compound  space group  system  method  work function [eV]
Mg2Rh3Ga  Cmmm  (010) surface  r²SCAN  4.3
RaTaSe3  P63/mmc, No. 194  (10-10) surface  r2SCAN+rVV10  3.0